{"compound": "cubic SrTiO3 (Pm-3m) with F on 4.17% of the O sites (2.1×10²¹ cm⁻³)", "system": "periodic array of neutral dopants, at the undoped r2SCAN lattice, site symmetry 4/mmm", "method": "DFT (r2SCAN)", "remark": "not checked against measurements; forms that distort the whole host were lower", "mean NN distance dNN of F [Å]": 2.052, "off-centre displacement of fluorine [Å]": 0.00, "mean undoped-host bond length at the substitution site [Å]": 1.953}